When the initial uptake of tetrakis(dimethylamido)hafnium after the inhibitor butanal (100 Pa; a layer with a one-molecule gap in each cell wherever it stays) on bare W(110) versus amorphous Si3N4 with 4.3 NH2 and 4.3 NH per nm² (precursor at 10 Pa) is calculated with transition-state theory on r2SCAN+rVV10 (no better than guessing on published processes) (remark: this method missed its lab check on sticking probabilities; first steps on ideal surfaces, not a film's selectivity; one patch of a glass that a learned potential made; the limits are for a further step that takes 1 s or no time; the slab has a lower form; this approach missed its lab check on selectivity; uptake on W(110) may be too high), the minimum log10 ratio of the uptake rate on W(110) to that on Si3N4 at 150 °C is -3.3, the minimum log10 ratio of the uptake rate on W(110) to that on Si3N4 at 250 °C is -3.1, the minimum log10 ratio of the uptake rate on W(110) to that on Si3N4 at 350 °C is -2.7, the upper limit of log10(R_W(110)/R_Si3N4) for uptake at 150 °C is -0.4, the upper limit of log10(R_W(110)/R_Si3N4) for uptake at 250 °C is -0.7 and the upper limit of log10(R_W(110)/R_Si3N4) for uptake at 350 °C is -0.7.
We ran PBE0-D3(BJ)//ωB97X-D3(BJ) on the gas-phase dissociation AcOEt → CH3C(O)OCH2 + CH3 (parent molecule: ethyl acetate) (remark: not checked against measurements; a structure keeps a stray imaginary mode) and found that its dissociation energy at 0 K is 3.67 eV.